{"formula": "4H-SiC:Be (P63mc, 1.56% of Si sites, [Be] = 7.6×10²⁰ cm⁻³)", "case": "ordered array of neutral impurities on hexagonal (h) sites, 4 nearest-neighbor C, pure host's r2SCAN lattice, local symmetry 3m, spin-orbit coupling neglected", "xc": "HSE06 on r2SCAN geometries", "remark": "not checked against measurements; another form is close in energy, and other methods may prefer it; its carriers are neither clearly free nor bound; the valence band edge is ill-defined", "calculated mean energy of the second-lowest minority-spin impurity band in the gap (above the valence band edge) [eV]": 0.65, "calculated bottom of the second-lowest minority-spin impurity band in the gap (above the valence band edge) [eV]": 0.63, "calculated top of the second-lowest minority-spin impurity band in the gap (above the valence band edge) [eV]": 0.72, "filling of the second-lowest minority-spin impurity band in the gap [%]": 0.0, "share on Be of the second-lowest minority-spin impurity band in the gap [%]": 9, "share on Be's neighbors of the second-lowest minority-spin impurity band in the gap [%]": 39}